Calculated properties

mBEEF predicts that tetragonal Pt$_8$Co in I4/mmm, tetragonal (at p = 5 GPa) has a magnetic moment of 0.37 μ_B/atom.
PBEsol+SOC gives orthorhombic RuTaO$_4$ in Cmmm, orthorhombic a magnetic moment of 0.14 μ_B/atom.
mBEEF predicts that L12 Pt$_3$Fe in Pm$\bar{3}$m, cubic (+3% [110] uniaxial strain) (remark: not the ground state) has a magnetic moment of 1.10 μ_B/atom. In the lab, unstrained Pt3Fe (disordered, Fm-3m) shows a saturation moment per atom of 1 μB (disordered by plastic deformation, 24.9 at.% Fe).
r²SCAN predicts that tetragonal Co$_2$Lu in I4$_1$/amd, tetragonal has a magnetic moment of 0.73 μ_B/atom.